First-principles data

yttrium gallium nitride Y$_{4}$Ga$_{2}$N (No. 139) by HSE06 -> theoretical band gap 0.00 eV
Ir$_{2}$Ba$_{2}$S$_{3}$O (No. 6) by r2SCAN -> theoretical band gap 0.00 eV
hafnium zirconium niobium nitride HfZr$_{2}$NbN$_{4}$ (No. 160) by r2SCAN -> theoretical band gap 0.00 eV
Ag₂AlTe₄Zn (C2) by PBEsol -> theoretical band gap 0.00 eV
In$_{2}$Al$_{2}$NPAs$_{2}$ (No. 25) by GAM -> theoretical band gap 0.00 eV
gold cobalt fluoride AuCoF$_{6}$ (No. 2), 2D form, 3-layer slab by rMS-RPBEl -> theoretical band gap 0.97 eV
Y2ScN3 (Immm), (010) surface, 4.8 Å film by HISS -> theoretical band gap 2.14 eV
In5AsSb4 (Cm), (010) surface, 9.1 Å film by HSE06 -> theoretical band gap 1.36 eV
Al$_{5}$P$_{2}$As$_{2}$Sb (11$\bar{2}$0) surface (No. 160), 8.0 Å thick by HSE12 -> theoretical band gap 1.73 eV
strontium copper silicide Sr$_{2}$CuSi (No. 160), (11$\bar{2}$0)-oriented surface, 4.2 Å thick by HSE06 -> theoretical band gap 0.00 eV
H$_{2}$HgNCl (No. 51) by sX-LDA -> theoretical band gap 3.42 eV
Sc3GeS2 (P-3m1) by LDA -> theoretical band gap 0.00 eV
magnesium cadmium zinc sulfide MgCdZn$_{2}$S$_{4}$ (No. 121) by r2SCAN0 -> theoretical band gap 4.22 eV
intermetallic Hf$_{5}$NbRh$_{4}$ (110) surface (No. 123), 4.7 Å thick by HSE06 -> theoretical band gap 0.00 eV
intermetallic Y$_{3}$Ru$_{2}$Au (110) surface (No. 123), 9.6 Å thick by HSE06 -> theoretical band gap 0.00 eV
Ga4AlN2As3 (R3m), (11-20) surface, 5.5 Å film by BEEF-vdW -> theoretical band gap 0.74 eV